Computed values

According to DFT (r2SCAN), defect complex V_O + 2 H near the heterointerface of an amorphous Al2O3 film on amorphous InGa3Zn2O8 (in the amorphous Al2O3, 5.2 Å away from interface 1) (remark: one site in one model; the passivant doesn't stay bonded at the defect; the same calculation in HSE06 missed its lab check) has an E_t − E_v (+4/+2), a-InGa3Zn2O8 of 1.42 eV. At the hybrid DFT (HSE06) level, a Ga vacancy plus added H near the amorphous HfO2/amorphous InGa3Zn2O8 interface (in the amorphous InGa3Zn2O8, 3.0 Å away from interface 1) (remark: one site in one model; a metastable level; the glass itself may hold the carrier; includes a wider rearrangement of the stack; this method missed its lab check) shows an E_t − E_v (0/-1), a-InGa3Zn2O8 of 2.57 eV.